- ordered Mg0.5Zn0.5S (110) [Pna21], top layer MgS, then MgS, from the bulk band edges: r²SCAN electron affinity χ 2.7 eV
- zincblende cobalt mononitride (331), top layer a half layer of N, then a half layer of Co and N: r²SCAN workfunction 5.3 eV
- 2H-WSe2 [P63/mmc], Re on W's site, in the growth that favours it most: r²SCAN+rVV10 with HSE06 band edges formation energy with the Fermi level at midgap 0.74 eV
- Zn4P6N12S [I-43m], neutral Zn vacancy, Zn-rich: r²SCAN defect formation enthalpy ΔHf 5.9 eV
- BaSrAuAl [R3m]: r²SCAN+rVV10 monolayer strain on release from the crystal 2.0 %, centre-to-centre layer separation in the crystal 8.44 Å, shortest interatomic distance between layers 4.84 Å
- KSn(C2O4)F (111) [P21/c], top layer Sn, then a half layer of O, O, F and K, from the bulk band edges: HSE electron affinity χ 2.5 eV
- SrPtZn (001) [Pnma], top layer Zn, then Pt: r²SCAN surface energy per unit area 0.9 J m-2
- RhGeTe [Pbca], substitutional selenium impurity at the tellurium site, defect formation energy minimized over growth conditions: r²SCAN with HSE06 band edges formation energy E_f of the defect with charge 0 for a Fermi level at the top of the valence band 0.15 eV
- A15 Mo3Ge [Pm-3n], dilute limit of Mg doping: r²SCAN (remark: it replaces Ge) solution energy at the solubility limit 0.86 eV, solute-induced volume change 2.5 Å³ per solute atom
- K8At5Br3 [R-3m], interstitial K, in the growth that favours it most: r²SCAN+rVV10 with HSE06 band edges (remark: further charges may be stable) formation energy with the Fermi level at midgap -0.15 eV
- rubidium trisulfide (Rb2S3) [Cmc21], (010) surface, top layer S, then 2 S, from the bulk band edges: HSE electron affinity χ 2.8 eV
- AgIn3As2Se2 (101) [P-4m2], top layer As, then In and Se and, on the other side, top layer In, then As and Ag: r²SCAN+rVV10 average surface formation energy 0.71 J m-2, average isotropic surface stress (positive = tensile) 0.3 N/m